Calculated properties

Calculations on defect chalcopyrite CdAl2Se4 (I-4) with r2SCAN meta-GGA yield a bulk modulus K of 39 GPa. Measurements on it find a bulk modulus of 52.1 GPa (tetragonal, chalcopyrite type, Birch-Murnaghan fit). With r2SCAN meta-GGA, we obtain for orthorhombic GaPtSr2 (Amm2) a bulk modulus K of 40 GPa. Calculations on orthorhombic HfNZr2 (Cmc2_1) with r2SCAN meta-GGA yield a bulk modulus K of 139 GPa. With r2SCAN meta-GGA, we obtain for tetragonal Be2Co (I4/mmm) a bulk modulus K of 179 GPa.